First-principles data

Formula & Space group & Case & Method & Remark & Formation energy with Fermi level in mid gap [eV] \\
\hline
CsDyS$_4$ & P4/nbm & N on the S site, growth conditions giving the lowest defect formation energy & r2SCAN+rVV10 with HSE06 band edges & further charges may be stable & 2.97 \\